DFT results

With HSE06, we obtain for Ni4In2Sn5Bi (space group #111) a ΔE_f of -0.16 eV/atom. With r2SCAN+rVV10, we obtain for S on the O site (S(O)) in La5Si3O (space group #193) (1 in 4) a density of states within about 0.4 eV of the Fermi energy of 0.564 states/eV per atom. Calculations on a neutral O vacancy (next to 4 Cd and 2 Mg) in MgCdO2 (space group Pmmn) (32-atom cell, from the pure elements) with LDA (remark: doubtful: it includes the strain energy of another functional's geometry) yield a formation enthalpy of 3.75 eV. With HSE06+D3, we obtain for Zr4SnSe10 (space group C2/m) a mean interlayer spacing ⟨d⟩ of 6.327 Å. With r2SCAN, we obtain for Au on the Ni site (Au(Ni)) (site 2 of 2) in Ni2AgCuIn8 (space group #89) (1 in 4) a density of states within about 0.4 eV of the Fermi energy of 0.411 states/eV per atom. With HSE06+D3, we obtain for Mg on the Hf site (Mg(Hf)) in HfS3 (space group #11) (25% Mg) a lattice constant a of 5.123 Å, a length of lattice vector b of 3.590 Å and a c lattice constant of 9.438 Å. With r2SCAN, we obtain for a (11-20) slab of RuNi2Cu (space group #160) (6.4 Å film) (remark: doubtful) a net magnetic moment μ of 0.61 μB/atom. With rev-vdW-DF2, we obtain for Pd on the Pt site (Pd(Pt)) (next to 3 Ca, 3 In, 1 La and 4 Pt) in CaLaPt4In2 (space group #187) (1 in 16) (remark: doubtful: it includes the strain energy of another functional's geometry) a substitutional energy of 0.10 eV. With PBEsol+D3, we obtain for Ga2SnBi2 (space group #139) a density of states within about 0.2 eV of the Fermi energy of 0.441 states/eV per atom. Calculations on Bi2OSF2 (space group #26) with PBEsol yield a lattice constant a of 3.757 Å, a length of lattice vector b of 7.688 Å, a c lattice constant of 7.072 Å, a crystallographic density D_x of 8.195 g/cm³, a mean distance to the closest neighbouring atom of 2.379 Å and a minimum distance between any two atoms of 2.213 Å. With PET-OMat-S (machine-learned potential), we obtain for Mg4Zn3CdS8 (space group #1) a volume per atom of 22.4 Å³ per atom. Calculations on the neutral H vacancy (V(H)) in Cs4HClBr2 (space group #10) (32-atom cell) with HSE06 yield a mean outward relaxation of the nearest neighbours around the defect of 0.164 Å and a displacement d_max of the most displaced host atom of 0.184 Å. With PBEsol, we obtain for Zn on the In site (Zn(In)) in In2GaAsSb2 (space group #119) (1 in 10) (remark: doubtful) a substitutional energy of 0.36 eV. Calculations on a (010) slab of Rb4IrO4 (space group #12) (6.5 Å film) with HSE06 yield a VBM depth below vacuum of 2.12 eV. With HSE06, we obtain for Nb on the Zr site (Nb(Zr)) in Zr4RhGe (space group #97) (1 in 16) a density of states within about 0.4 eV of the Fermi energy of 0.736 states/eV per atom. With PET-MAD-S 1.6 (machine-learned potential), we obtain for the neutral Hf vacancy (V(Hf)) (next to 2 B and 3 N) in Hf4BN2 (space group #63) (42-atom cell, from the pure elements) a formation enthalpy of 2.94 eV. Calculations on a (11-20) slab of BeHfSi (space group #194) (9.2 Å film) with HSE06 yield a calculated energy band gap of 0.00 eV. Calculations on the (10-10) surface of CaCuSn (space group P-62m) (19.1 Å film) with vdW-DF3-opt2 yield a work function Φ of 3.28 eV. With HSE06, we obtain for a (101) slab of RbSrSb (space group #129) (9.3 Å film) a specific surface energy of 0.30 J m-2. Calculations on the (001) surface of Ti5Ir6Zn (space group Immm) (6.2 Å film) with optPBE-vdW yield a work function Φ of 4.84 eV. With HSE06+D3(BJ), we obtain for the neutral Se vacancy (V(Se)) (site 2 of 6) in In2Ga2Se3Te (space group #6) (32-atom cell, from the pure elements) (remark: doubtful: it includes the strain energy of another functional's geometry) a formation enthalpy of 2.89 eV. Calculations on Co2NiAl (space group P4/mmm) with PBEsol+DMFT yield a maximum long-time d-shell magnetic moment in the paramagnetic phase of 0.719 Bohr magnetons and a largest instantaneous d-electron local moment of 1.542 Bohr magnetons. Calculations on MgMoRh2 (space group P4/mmm) with r2SCAN+SOC yield a density of states within about 0.4 eV of the Fermi energy of 0.630 states/eV per atom. With PBEsol, we obtain for a neutral N vacancy (site 4 of 4) in Hf4NbCN4 (space group Cm) (30-atom cell) a density of states within about 0.4 eV of the Fermi energy of 0.322 states/eV per atom. Calculations on the neutral O vacancy (V(O)) (site 5 of 7) in Cd2P2O7 (space group #2) (44-atom cell, from the pure elements) with r2SCAN+D3(BJ)-ATM yield a formation enthalpy of 4.59 eV. With PBEsol, we obtain for a (10-10) slab of Zr2PdAl3 (space group #194) (4.6 Å film) a specific surface energy of 1.89 J m-2. With PBEsol, we obtain for a (101) slab of NaAlH4 (space group #88) (13.5 Å film) an EA of 1.13 eV. With r2SCAN+SOC, we obtain for Ba substituting for Sr (20-fold site) in Sr3Pd7In2 (space group R-3m) (1 in 12) (remark: doubtful: it includes the strain energy of another functional's geometry) a substitutional energy of 0.18 eV. With v2-sregTM, we obtain for neutral Rh on the Au site (Rh(Au)) (5-fold site) in La2RhAu3Zn4 (space group #115) (30-atom cell) a density of states within about 0.4 eV of the Fermi energy of 0.601 states/eV per atom. With r2SCAN, we obtain for a (100) slab of Sc2CoSi2 (space group #127) (9.1 Å film) a mean distance to the closest neighbouring atom of 2.437 Å, a slab thickness between the outermost nuclei of 8.127 Å and a minimum distance between any two atoms of 2.208 Å. Calculations on the (100) surface of FeSb2O6 (space group P42/mnm) (7.0 Å film) with r2SCAN yield a density of states within about 0.2 eV of the Fermi energy of 0.171 states/eV per atom. Calculations on ordered Ga0.5Al0.5Sb (space group #122) with r2SCAN yield a ΔE_f of -0.25 eV/atom.